Calculations on the complex formed by substitutional Mg on the Hf site and substitutional N on the O site in HfO₂ (space group Pca2₁, orthorhombic) (charge +2, spin 1/2, on the O site with 3 Hf at a mean 2.10 Å, about C1 symmetry, nucleus: Hf with 7 O at 2.08 to 2.28 Å, 3.02 Å from the atom with the most spin) with r²SCAN on HSE06 geometries (remark: the electron may be partly the host's own) yield an atomic spin population (Voronoi partitioning) of 0.011 electrons.
Calculations on one impact of a neutral 50 eV Ar atom on free sheet of graphene (incident along the normal, on a line that passes 0.76 Å from C at the top and 0.86 Å from C at the top, slab at 0 K, depths below the host's highest atom, negative above it) with r²SCAN molecular dynamics (remark: one trajectory, not a mean) yield a lattice kinetic energy of the slab at time 195.2 fs of 11.07 eV and a lattice kinetic energy of the slab at time 236.6 fs of 13.64 eV.
Calculations on the complex formed by substitutional Mg on the Al site and substitutional Zr on the Al site in wurtzite AlN (space group P6₃mc, hexagonal) (charge -1, spin 1/2, about Cs symmetry, nucleus: Al with 4 N at 1.86 to 1.91 Å, 3.3 Å from the atom with the most spin, mean of 2 alike) with DD-PBE0 on HSE06 geometries (remark: the isotropic part lacks core polarization) yield an isotropic component of the aluminum-27 hyperfine interaction of 11.5 MHz and an axial part b of the aluminum-27 hyperfine interaction (A∥ = A_iso + 2b) of 1.22 MHz.
With r²SCAN+rVV10, we obtain for the reaction O-SnBr3* + H2O → O-SnBr2(OH)* + HBr (co-reactant's ligand exchange; following O-H* + SnBr4 → O-SnBr3* + HBr; the grafted Sn is bonded to one O and one OH of the surface) on hydroxylated bixbyite In2O3(111), with 3.4 bridging OH per nm² (1.78 nm² cell) (remark: not checked against measurements) a pre-reaction adsorption energy, negative when bound of -1.11 eV, a net reaction energy including product desorption, from separated reactants to separated products of 0.69 eV, an energy of the adsorbed products relative to the separated reactants, before desorption of 0.34 eV and a ΔE_des of the gaseous product of 0.35 eV.
With hybrid DFT (HSE06), we obtain for the complex formed by substitutional Ti on the Si site and a C interstitial in 4H-SiC (4H polytype, charge -1, spin 1/2, on the quasi-cubic site of Si, about Cs symmetry, nucleus: Si with 4 C at 1.71 to 1.87 Å, 1.71 Å from the atom with the most spin) (remark: the isotropic part lacks core polarization) an isotropic part of the ²⁹Si hyperfine tensor of 25.0 MHz and a ²⁹Si dipolar hyperfine coupling T (A∥ = a_iso + 2T) of 0.66 MHz.
With hybrid DFT (HSE06), we obtain for substitutional Na on the Sr site in Aurivillius-phase SrBi₂Ta₂O₉ (space group Cmc2₁, orthorhombic) (each chemical potential set to the energy per atom of the pure element) (remark: not checked against measurements) a defect formation energy of the -1 charge state for EF at the valence band edge of 5.49 eV.
With HISS, we obtain for O at an interstitial site in amorphous In-Ga-Zn oxide (In:Ga:Zn = 1:1:2 at. ratio) (where the defect of charge 0 is a peroxide species, first O coordinated to Ga at 1.89 and 1.97 Å, second to Zn at 2.10 Å and In at 2.14 Å) (remark: a learned potential made the glass; not checked against measurements, and a related check on crystals missed; a single hole may be bound too weakly; one site in one model; includes a lasting rearrangement of the glass; a lower form of another sort isn't counted) a double acceptor level (-1/-2) below Ec of 1.99 eV and a double acceptor level (-1/-2) above Ev of 1.48 eV.
With rev-vdW-DF2, we obtain for SiH₄* → SiH₃* + H* on tetragonal MoSi₂(112), Si-terminated, 1.8 C₆H₆ nm⁻² precoverage (lateral cell area: 1.65 nm²) a dTS(Si-H), breaking bond of 1.57 angstrom, an imaginary frequency of the transition state (magnitude, rigid slab) of 205 cm^-1, a net charge on the adsorbate at the saddle point (Bader partitioning) of -0.24 e and a zero-point energy correction to the forward activation energy of -0.09 eV.
With LAK on r²SCAN geometries, we obtain for the F-43m InSb host with cadmium incorporated at 3.12% of the indium lattice positions (4.5×10²⁰ cm⁻³) (regular array of uncharged dopant atoms, r2SCAN+rVV10-optimized cell of the undoped host, spin-orbit effects omitted) (remark: not checked against measurements) a hole Fermi energy measured down from the top of the valence band of 0.193 eV and a depth of EF below the CB edge of 0.534 eV.
Calculations on a Zr adatom on Pt(100) with transition-state theory on RPBE with r²SCAN+rVV10's prefactor (remark: the same calculation in r2SCAN+rVV10 missed its lab check on barriers) yield a site-to-site jump frequency per path along the easiest direction at 25 °C of 3.9e-11 s⁻¹, a site-to-site jump frequency per path along the easiest direction at 100 °C of 1.6e-06 s⁻¹, a site-to-site jump frequency per path along the easiest direction at 250 °C of 0.27 s⁻¹ and a site-to-site jump frequency per path along the easiest direction at 400 °C of 220 s⁻¹.
With rev-vdW-DF2, we obtain for the reaction Ir(acac)3* → Ir(CH3C(O)CC(CH3)O)(acac)2* + H* on Ir(111) precovered with 11.2 Al per nm² (1.61 nm² cell, acac: acetylacetonate) (remark: the surface itself rearranges; the layer rearranges into a higher form than its reference, and a lower one may exist; the search may have missed a lower arrangement of the layer) a zero-point energy correction to the forward activation energy of -0.21 eV.
Calculations on gaseous AsF5 (name: arsenic pentafluoride) with G0W0@ωB97X-D3(BJ)//ωB97X-D3(BJ) yield a binding energy of occupied level 1 counted down from the HOMO, degenerate levels counted once of 15.8 eV, a binding energy of occupied level 2 counted down from the HOMO, degenerate levels counted once of 16.4 eV, a binding energy of occupied level 3 counted down from the HOMO, degenerate levels counted once of 16.9 eV, a binding energy of occupied level 4 counted down from the HOMO, degenerate levels counted once of 17.6 eV, a binding energy of occupied level 5 counted down from the HOMO, degenerate levels counted once of 18.2 eV and a binding energy of occupied level 6 counted down from the HOMO, degenerate levels counted once of 20.0 eV.
With DFT (PBEsol), we obtain for CuScP₂Se₆ (monolayer, CuInP₂S₆-type) (up-polarized, optimized from a polar initial structure) (remark: the same calculation in r2SCAN+rVV10 missed its lab check; another form is lower than the polar one) an upward off-centering of the mobile cation from the layer center of 1.139 angstrom.
Calculations on an ordered monolayer of the phosphonic acid C8H19O3P (R-PO(OH)2 → RPO3H* + H*, R = octyl, H* on a surface anion) on bare (001)-oriented monoclinic ZrO₂ surface with rev-vdW-DF2 (remark: not checked against measurements; the surface may rebuild to a lower form; a small difference, which magnifies errors; at one density or more, protons moved, so the layer isn't quite the equation's product; at one density or more, includes a rearrangement of the surface) yield a reaction energy per additional molecule as coverage goes from 2.48 to 3.73 nm⁻² (negative if favourable) of -3.3 eV.
Calculations on an In atom (bonded to 5 O; 3.52 Å from the defect) at an O vacancy (charge +2; the missing O was bonded to 3 In and 1 Ga; nearest metals In at 2.1 Å, Ga at 2.4 Å, In at 2.5 Å, In at 2.7 Å and Ga at 3.3 Å) in amorphous In-Ga oxide (In:Ga = 3:1) with HSE06 on r²SCAN geometries (remark: such values missed their lab check, which had only other elements; a learned potential made the glass) yield a C_Q(¹¹⁵In) of 170 MHz.
With DFT (r2SCAN), we obtain for zinc in place of an zirconium atom in amorphous Cu₅₀Zr₅₀ (sample mean, one value per site) (remark: not checked against measurements; a learned potential made the glass; only 1 site gave a value) a substitution energy relative to bulk Zn and bulk Zr of 0.10 eV.